gas-phase reaction Cu(iPr-amd) → Cu(CH3) + CH3CH(CH3)NC(CH3)NCHCH3, iPr-amd: N,N'-diisopropylacetamidinate / optB88-vdW//PBE0-D3(BJ) (remark: not checked against measurements) / 298 K enthalpy of reaction: 103.2 kJ/mol
amorphous InGaZnO4 of low density (4.75 g/cm³), Ga atom (bonded to 4 O; 2.05 Å from the defect) at an O vacancy (charge 0; the missing O was bonded to 2 Ga and 1 Zn; nearest metals Ga at 2.1 Å, Ga at 2.4 Å, Zn at 2.6 Å, In at 3.6 Å and In at 3.6 Å) / r2SCAN meta-GGA (remark: such values missed their lab check; a learned potential made the glass) / ⁷¹Ga quadrupolar coupling constant C_Q: -16.5 MHz / EFG tensor asymmetry: 0.73